## WMn2 [Fd-3m]
r2SCAN results
density of states within about 0.4 eV of the Fermi level: 1.197 states/eV per atom

## Pd4Ge [Cmmm], neutral H in an interstitial position (H_i), 30-atom simulation cell
r2SCAN results
density of states within about 0.4 eV of the Fermi level: 0.412 states/eV per atom

## USn3 [P4/mmm], neutral Sn vacancy (site 2 of 2), 32-atom cell
r2SCAN results
density of states within about 0.4 eV of the Fermi level: 0.698 states/eV per atom
spin polarisation near the Fermi level: -0.44 %
net spin moment of the cell: 0.702 μB
largest spin moment on one atom: 2.453 μB

## Pd6NiAg [P4/mmm], neutral antisite Pd on the Ag sublattice (PdAg), 32-atom simulation cell
TM results
density of states within about 0.4 eV of the Fermi level: 1.266 states/eV per atom
spin polarisation near the Fermi level: -34.04 %
net spin moment of the cell: 10.26 μB
largest spin moment on one atom: 1.021 μB

## Hf4TiCN4 [I4/m]
TASK results
density of states within about 0.4 eV of the Fermi level: 0.305 states/eV per atom

## NbWTi2O8 [Cmm2], neutral Ti vacancy (site 2 of 2), 24-atom cell
r2SCAN+rVV10 results
density of states within about 0.4 eV of the Fermi level: 0.368 states/eV per atom

## Hf3ZrCN3 [Pm-3m], substitutional As on the N site (AsN), 1-in-12 replacement
PBEsol results
density of states within about 0.4 eV of the Fermi level: 0.290 states/eV per atom

## MoAlB4 [Immm], substitutional C on the B site (CB), 1-in-16 replacement
PBEsol results
density of states within about 0.4 eV of the Fermi level: 0.287 states/eV per atom

## ordered Hf0.5Zr0.5Cu3 [Pmm2], substitutional Au on the Cu site (AuCu) (site 3 of 4), 1-in-24 replacement
r2SCAN+rVV10 results
density of states within about 0.4 eV of the Fermi level: 0.445 states/eV per atom

## Y2AuCuSi2 [P-6m2], neutral Cu-site vacancy (VCu), 24-atom simulation cell
sX-LDA results
density of states within about 0.4 eV of the Fermi level: 0.323 states/eV per atom

## Ti3NiS6 [P-31c], Sn substituting for Ni, 1 in 4
r2SCAN+rVV10 results
density of states within about 0.4 eV of the Fermi level: 0.430 states/eV per atom

## Nb2Ru3Ni3Al4 [P1], neutral Ru-on-Ni antisite (site 2 of 3), 36-atom cell
optPBE-vdW results
density of states within about 0.4 eV of the Fermi level: 0.553 states/eV per atom

## ScTi3 [P63/mmc], neutral Ti self-interstitial (Ti_i), 24-atom simulation cell
vdW-DF3-opt1 results
density of states within about 0.4 eV of the Fermi level: 1.288 states/eV per atom

## Pt9Cu3B5 [P-62m], neutral B-on-Pt antisite (3-fold site), 34-atom cell
PBEsol results
density of states within about 0.4 eV of the Fermi level: 0.337 states/eV per atom

## TaW4MoN6 [P3m1], neutral W-site vacancy (VW) (site 1 of 4), 48-atom simulation cell
r2SCAN+SOC results
density of states within about 0.4 eV of the Fermi level: 0.534 states/eV per atom

## MnPdNiGa [I-4m2], substitutional Si on the Ga site (SiGa), 12.5% Si doping
r2SCAN results
density of states within about 0.4 eV of the Fermi level: 0.390 states/eV per atom
spin polarisation near the Fermi level: -4.42 %
net spin moment of the cell: 36.12 μB
largest spin moment on one atom: 3.954 μB